DFT results

At the HSE06 hybrid DFT level, Sr4Ti5Si4O22(20-1) surface in No. 12 (terminated by half a plane of O, with Sr and O beneath, from the bulk band edges) shows a CBM depth below vacuum of 2.7 eV. According to HSE06 hybrid DFT, the (311) surface of SrTi(PO4)2 in C2/c (ending in half a plane of O over half a plane of O and O, from the bulk band edges) has a CBM depth below vacuum of 4.5 eV. According to r2SCAN meta-GGA, the (001) surface of Ag2CdSiSe2S2 in C2 (ending in half a plane of Cd over Se, from the bulk band edges) has a CBM depth below vacuum of 4.4 eV. According to HSE06 hybrid DFT, K3Zr(SO4)F5·H2O(021) surface in No. 14 (K-terminated, with H beneath, from the bulk band edges) has a CBM depth below vacuum of 0.5 eV.